DFT-PBE predicts that the (001) surface of monoclinic CuF2 [P21/c] (11.7 Å film) has a surface energy σ of 0.53 J/m^2.

SevenNet-l3i5+D3(BJ) (machine-learned potential) gives TaNbP2O10 [P4mm] a ΔE_f of -2.51 eV/atom.

DFT-PBEsol gives KBe₂BO₃F₂ [No. 155] a unit cell dimension a of 4.431 Å and a unit-cell edge length c of 18.82 Å. Experimentally, it has a = 4.427, c = 18.744 Å.

DFT-r2SCAN gives the (110) surface of TiMoN [No. 109] (7.4 Å film) an E_vac − E_F of 3.45 eV.

DFT-PBEsol predicts that YScCu₂ [No. 123] has a DOS near E_F (about ±0.4 eV) of 0.760 states/eV per atom, a Hill-averaged shear modulus G_H of 39.44 GPa, a Hill-averaged Young's modulus of 102.7 GPa, a mixing enthalpy with respect to Pm3̄m YCu and Pm3̄m ScCu of 30.53 meV/atom, an isotropic Poisson ratio (VRH) of 0.302 and a longitudinal wave velocity of the polycrystalline aggregate of 4.848 km/s.

DFT-HSE06 predicts that the (101) surface of t-ZrO₂ (14.7 Å film) has a theoretical band-gap energy of 5.28 eV. Experiment gives bulk ZrO2 (tetragonal, P42/nmc) a band gap of 5.8 eV.

DFT-PBE predicts that HfZrTiN3 [C2] has a DOS near E_F (about ±0.4 eV) of 0.404 states/eV per atom.

DFT-PBE gives the (112̄0) surface of Ni₃CuSn₂ [No. 187] (4.3 Å film) a surface energy σ of 0.78 J/m^2.

optB88-vdW predicts that a substitutional Ta impurity at the Zr site in ZrVN₂ [No. 164] (under -4.5% of biaxial strain in the (0001) plane (on the ordered crystal's own axes), 1 in 9) (remark: doubtful: it includes the strain energy of another functional's geometry) has a substitution energy of 0.20 eV.

DFT-PBEsol gives the (112̄0) surface of GaAlP₂ [No. 160] (9.6 Å film) a conduction band minimum below the vacuum level of 4.64 eV.

DFT-r2SCAN gives neutral antisite Mo on the Ag sublattice in Mo₃Ag [No. 10] (24-atom cell, Mo-rich) a ΔE_f of 0.47 eV.

DFT-PBE predicts that NbGe₂ [No. 139] has a V/N of 16.8 Å³ per atom.